First-principles data

compound, symmetry, case, functional, remark, N(E) within ~0.4 eV of EF [states/eV per atom]
C15 Co2Nb, No. 227, "Ti_Co center, sublattice concentration 1/16", DFT (LDA), "doubtful: the average over energy may be far from the value at the Fermi level itself, and can even change the other way", 1.375
Al2CuIr, No. 225, -, DFT-HSE06, -, 0.317
CoZr6Si2, No. 157, "Zn_Co center, sublattice concentration 1/6", DFT-HSE06, -, 0.744
Mo5V3N8, No. 164, "v_Mo× center (site 3 of 3), 32-site supercell", r2SCAN+SOC, -, 0.465